First-principles data

HSE06-D3(BJ)//r²SCAN+rVV10 gives the reaction O-H* + O-SnMe3* → (O)2SnMe2* + CH4 (later ligand exchange; following O-H* + SnMe4 → O-SnMe3* + CH4; the grafted Sn is bonded to one O of the surface) on amorphous SiO2 with 4.1 OH per nm² (1.45 nm² cell) (remark: may be largely strain; one patch of a glass that a learned potential made) a theoretical thin-slab band gap including surface states after the reaction and removal of any gaseous product of 6.69 eV, a highest occupied orbital energy E_HOMO of the reacted slab (vacuum level at zero, any gaseous product desorbed) of -8.05 eV and a post-reaction slab LUMO (vs. vacuum, any volatile product removed) of -1.36 eV. r²SCAN+rVV10 predicts that the reaction N-Zr(C5H5)(NMe2)2* + N2H4 → N-Zr(C5H5)(NMe2)(NHNH2)* + HNMe2 (co-reactant's ligand exchange; following N-H* + ZrCp(NMe2)3 → N-Zr(C5H5)(NMe2)2* + HNMe2; the grafted Zr is bonded to one NH of the surface) on β-Si3N4(0001) with NH2 at 6.0 × 10¹⁴ cm⁻² and NH at 6.0 × 10¹⁴ cm⁻² (simulation box cross-sectional area: 1.50 nm2) has a theoretical thin-slab band gap including surface states after the reaction and removal of any gaseous product of 3.23 eV.